1. KLaZrSnO6 (space group I-4): TPSS (remark: doubtful: it includes the strain energy of another functional's geometry) energy of mixing from KLaSn2O6 and KLaZr2O6 in the I-42m structure -13.98 meV/atom